First-principles data

compound; space group; case; functional; remark; ΔE_sub [eV]
GaAlS2Se; Cm; silicon substituting for aluminum (Si(Al)), 1 of 6 replaced; LDA; doubtful: it includes the strain energy of another functional's geometry; 2.69
Pb2OClI; C2/m; sulfur substituting for oxygen (S(O)), 1 of 6 replaced; HSE06; doubtful: it includes the strain energy of another functional's geometry; 1.31
SrGe3; I4/mmm; silicon substituting for germanium (Si(Ge)) (site 2 of 2), 1 of 24 replaced; r²SCAN; -; 0.28
NbMoS2Se2; -; phosphorus substituting for sulfur (P(S)) (next to 1 Mo and 2 Nb) in a sheet, 1 of 12 replaced; HSE06; doubtful: it includes the strain energy of another functional's geometry; 1.84
Cd5ZnS2Te4; P1; Sb substituting for Te (site 3 of 4), 1 in 8; PET-OMat-S (machine-learned potential); -; 1.42
Ru3CoNi2Al6; Amm2; silver substituting for ruthenium (Ag(Ru)) (next to 8 Al, 2 Co, 1 Ni and 3 Ru), 1 of 6 replaced; HSE06; -; 1.94
TiMo3Se6Te2; Imm2; arsenic substituting for selenium (As(Se)) (next to 3 Mo), 1 of 12 replaced; rVV10; -; 1.30
ZrP; R3m; sulfur substituting for phosphorus (S(P)) (site 2 of 2), 1 of 14 replaced; HSE06; -; -0.16
gamma-Ni2SiO4; -; carbon substituting for silicon (C(Si)), 1 of 4 replaced; optPBE-vdW; doubtful: it includes the strain energy of another functional's geometry; 6.51
ZrGe2O6; C2/c; lanthanum substituting for zirconium (La(Zr)), 1 of 4 replaced; PBEsol; -; 3.02
Ba2CoAgN; P4/mmm; boron substituting for nitrogen (B(N)), 1 of 6 replaced; PBEsol; -; 3.04
Au5Sb3; Pmm2; lead substituting for antimony (Pb(Sb)) (site 1 of 3), 1 of 12 replaced; PET-MAD-S 1.6 (machine-learned potential); -; 0.04